When SrZnSb2 (I4/mmm) is calculated with r2SCAN+rVV10, the N(EF) with SOC is 0.13 per eV per atom.